r²SCAN run on Mn1 O6 Pt1 Sr1 (space group P312, trigonal) finished: magnetic moment = 0.00 μB/atom
r²SCAN run on Ag5 Au4 Pt1 (space group P4/mmm, tetragonal) finished: Pt–Ag nearest-neighbor distance = 2.85 Å, shortest Ag–Ag bond length = 2.86 Å, shortest Au–Au bond length = 2.86 Å